1. potassium tungstate (K$_2$WO$_4$) (Fd-3m): PBEsol elastic modulus C$_{44}$ 16.25 GPa, Hill-averaged Poisson ratio 0.288, longitudinal sound velocity v$_l$ (polycrystalline) 4.024 km s⁻¹, speed of sound (shear waves, polycrystal) 2.194 km s⁻¹, elastic Debye temperature θ$_D$ 280.7 K
2. BaCoNiP$_2$ (I-4m2): r²SCAN lowest zone-center optical phonon frequency (negative if imaginary) 99.02 cm^-1
3. HfGe5N8 (F-43m): r²SCAN electron band mass 0.20 m_0
4. MgZr$_4$InC$_2$ (P-6m2): PBEsol lowest zone-center optical phonon frequency (negative if imaginary) 41.42 cm^-1
5. Cu3PSe4 (P-43m), +1% biaxial strain in the (001) plane: PBEsol electronic DOS in a window of about ±0.2 eV centered on the Fermi energy 0.339 states/eV per atom, strain energy 0.886 meV per atom, half-trace of the in-plane stress tensor (compression negative) 0.681 GPa
6. Zr$_5$Ir (Cmmm): PBEsol atomic volume 20 A^3/atom
7. Ag3AsSe4 (P-43m): r2SCAN+D3(BJ) (remark: doubtful) electronic DOS in a window of about ±0.2 eV centered on the Fermi energy 0.354 states/eV per atom
8. Ga$_4$GeBi$_2$Se (I-42m): HSE06 theoretical electronic band gap 0.0 eV
9. SnGe$_7$Si$_4$ (P1): r²SCAN (remark: without LO-TO splitting) top zone-centre optical mode 466 cm^-1
10. Ta2CdC (P63/mmc): SG4 formation energy -0.4 eV per atom
11. Mo$_6$IrAl (Pm-3): PET-MAD-S 1.6 (machine-learned potential) formation energy -0.2 eV per atom
12. ZnGePAs (R3m): r²SCAN lowest zone-center optical phonon frequency (negative if imaginary) 70.05 cm^-1